rhombohedral GeSi₁₄Yb₉ [R3] / DFT-PBEsol / DOS within ~0.4 eV of E_F: 3.124 states/eV per atom
orthorhombic BaGa₂Ni₂ [Cmcm], neutral vacant Ba site (VBa), 30-atom cell / DFT-PBEsol / DOS within ~0.4 eV of E_F: 0.633 states/eV per atom
tetragonal Ge₄HfNi₂Zr [P4mm] / DFT (LDA) / DOS within ~0.4 eV of E_F: 0.630 states/eV per atom
tetragonal Ca₂Ge₂NiRh [P4̄m2], Fe replacing Rh (FeRh), 1 in 4 / DFT-PBEsol / DOS within ~0.4 eV of E_F: 0.724 states/eV per atom / spin polarization around the Fermi energy: 4.26 % / net spin magnetization integrated over the cell: 1.875 μ_B / maximum atom-resolved spin moment: 1.648 μ_B